DFT results

Task: estimate the r2SCAN result for chalcostibite CuSbS2 [Pnma] (-0.5% uniaxial strain along [001]).
Answer: longest Sb–neighbour distance in the first coordination sphere 2.586 Å and strain averaged over the two transverse directions 0.114 %

Task: estimate the r2SCAN result for ordered AlAs0.5Sb0.5 [Pmn21, orthorhombic] (at 6 GPa).
Answer: longest Sb–neighbour distance in the first coordination sphere 2.596 Å and (V − V_0)/V_0 -7.613 %

Task: estimate the r2SCAN result for Ir2SbAsSe2 [P21] (-0.75% uniaxial strain along [001]).
Answer: longest Sb–neighbour distance in the first coordination sphere 2.581 Å and strain averaged over the two transverse directions 0.139 %

Q: What does r2SCAN give for AgK2Sb [Cmcm, orthorhombic]?
A: The longest Sb–neighbour distance in the first coordination sphere is 2.702 Å.

Q: What does r2SCAN give for ordered InSb0.75P0.25 [Cm, monoclinic] (+2% uniaxial strain along [001])?
A: The longest Sb–neighbour distance in the first coordination sphere is 2.888 Å and the strain averaged over the two transverse directions is -0.522 %.

Task: estimate the HSE06 result for Sr2MgSb2 [Cmc21] (-1.6% uniaxial strain along [001]).
Answer: longest Sb–neighbour distance in the first coordination sphere 3.467 Å and strain averaged over the two transverse directions 0.404 %

Task: estimate the HSE06 result for GaAl3AsSb3 [Amm2] (at 4 GPa).
Answer: longest Sb–neighbour distance in the first coordination sphere 2.620 Å and (V − V_0)/V_0 -5.829 %

Q: What does r2SCAN give for BeCdSn2SbAs3 [Cm] (-2.4% biaxial strain in the (001) plane)?
A: The longest Sb–neighbour distance in the first coordination sphere is 2.433 Å and the (001) out-of-plane strain is 2.479 %.

Q: What does r2SCAN+D3(BJ) give for stibnite (antimony(III) sulfide) (+4.5% biaxial strain in the (001) plane)?
A: The longest Sb–neighbour distance in the first coordination sphere is 2.884 Å and the (001) out-of-plane strain is -3.279 %.

Q: What does HSE06 give for AlIn2PSb2 [Cm, monoclinic] (at 2 GPa)?
A: The longest Sb–neighbour distance in the first coordination sphere is 2.798 Å and the (V − V_0)/V_0 is -3.289 %.

Q: What does r2SCAN+D3(BJ) give for Bi3Br4S4Sb [P1, triclinic]?
A: The longest Sb–neighbour distance in the first coordination sphere is 2.548 Å.

Q: What does PBEsol give for ordered AlP0.75Sb0.25 [Amm2, orthorhombic] (-1% uniaxial strain along [100])?
A: The longest Sb–neighbour distance in the first coordination sphere is 2.577 Å and the strain averaged over the two transverse directions is 0.256 %.